Computed values

With PBEsol0, we obtain for Cd2Zn8Se3S5Te2 (C2) (remark: doubtful: it includes the strain energy of another functional's geometry) an energy of mixing from CdZn4Se4Te and CdZn4S4Te in the Imm2 structure of 6.480 meV/atom.
With HSE06 hybrid DFT, we obtain for Zn4CdSeS3Te (C2, monoclinic) (remark: doubtful: it includes the strain energy of another functional's geometry) an energy of mixing from CdZn4Se4Te and CdZn4S4Te in the Imm2 structure of 4.760 meV/atom.